| compound | space group | system | theory | mean atomic volume [Å³ per atom] |
|---|---|---|---|---|
| MnFeO₂ | #123 | - | r²SCAN+U | 10.6 |
| Li₄CoSnO₆ | #5 | - | r²SCAN+U | 9.0 |
| RbCo₃H₆ | #12 | - | r²SCAN | 11.1 |
| Ca₂Zn₂HfN₄ | #166 | - | r²SCAN | 12.6 |
| barium cuprate (BaCuO₂) | #63 | - | r²SCAN | 18.0 |
| RbTh₂Se₆ | #71 | - | r²SCAN | 30.1 |
| CuSbF6 | R-3 | - | r²SCAN | 14.9 |
| Co₂FeBO₆ | #62 | - | r²SCAN+U | 9.1 |
| KLaIrH₅ | #129 | - | r²SCAN | 14.7 |
| ScMgGa | #63 | - | r²SCAN | 21.4 |
| Sr₆NiGaSn | #71 | - | GGA-PBE | 36.3 |
| TaW2B3 | Cmcm | no spin | GGA-PBE | 10.8 |